DFT results

Q: What does GGA-PBEsol give for Hg2Mn6S7Se [P3m1] (remark: not the ground state)?
A: The cell volume per atom is 23 Å3/atom.

Task: estimate the r2SCAN meta-GGA result for HfBaN₂ [P4/nmm].
Answer: cell volume per atom 18 Å3/atom

Q: What does MACE-MPA-0+D3(BJ) (machine-learned potential) give for C₇H₈N₄Te [P2₁] ((010)-plane biaxial strain: -3%)?
A: The cell volume per atom is 11 Å3/atom.

Q: What does GGA-PBEsol give for AlGaRh₂Zr₂ [P-6m2]?
A: The cell volume per atom is 16 Å3/atom.